Calculated properties

## VFe4AlSi2(11-20) in R-3m, 5.9 Å slab
PET-OMat-S (machine-learned potential) results
surface energy: 2.34 J/m²

## AgCu2MnSe4 in I-42m, Pb substituting for Ag, 1 in 4
SevenNet-0 (machine-learned potential) results
substitution energy: -0.64 eV

## Sc3GaAl2N6 in P-3m1
DD-r2SCANH results
calculated widest gap near the Fermi level: 2.192 eV
calculated gap between filled and empty levels: 2.192 eV

## cotunnite-type CaF2, neutral F-site vacancy (4-fold site), 24-atom simulation cell
r²SCAN results
net spin moment of the cell: 1 μB
largest spin moment on one atom: 0.050 μB